First-principles data

[r2SCAN] substitutional Ag on the Ru site at the Σ3 (111)[11̄0] symmetric tilt grain boundary of CsCl-type RuAl, one solute atom per 0.62 nm² (remark: not checked against measurements): E_seg,min (from a substitutional site in bulk RuAl, negative if bound) = 0.30 eV